## NaScSe₂ (sodium scandium selenide) in P3m1, No. 156, keeping the CuScSe₂ lattice
GGA-PBEsol results
remark: doubtful
mean electron effective mass: 0.97 m_e

## C₆Cl₂N₂S₄ in P2₁/c, No. 14, (001) plane strained biaxially by +1.2%
r2SCAN+D4 results
mean electron effective mass: 1.54 m_e

## RbLa₂TlSe₄ (rubidium lanthanum thallium selenide) in P-6m2, No. 187
GGA-PBEsol results
mean electron effective mass: 0.86 m_e

## AsCl₅ in P6₃/mmc, No. 194
r²SCAN results
mean electron effective mass: 0.61 m_e

## 4H-ZnS, shear strain of +3.6% between the [0001] and [1-100] directions
GGA-PBEsol results
mean electron effective mass: 0.17 m_e
measured: unstrained ZnS (hexagonal (C6v)): electron mass 0.28 m_e (single crystal)

## Sr₂PtO₄ (strontium platinum oxide) in Cmmm, No. 65
r²SCAN results
mean electron effective mass: 1.70 m_e

## Cs₂AgRhF₆ (cesium silver rhodium fluoride) in Fm-3m, No. 225
LAK results
mean electron effective mass: 1.07 m_e

## CaGeS₂O₈ in R-3m, No. 166
GGA-PBEsol results
mean electron effective mass: 0.56 m_e

## RTP (RbTiPO₅), under 5 GPa pressure
GGA-PBEsol results
remark: doubtful
mean electron effective mass: 2.09 m_e

## KAgHgS2 in P1
GGA-PBEsol results
mean electron effective mass: 0.21 m_e

## HfZr3S3Se5 in Cm
rev-vdW-DF2 results
remark: doubtful
mean electron effective mass: 0.49 m_e

## Ba₅SrTi₄O₁₄ (barium strontium titanium oxide) in Amm2, No. 38, under 3 GPa pressure
r²SCAN results
mean electron effective mass: 0.67 m_e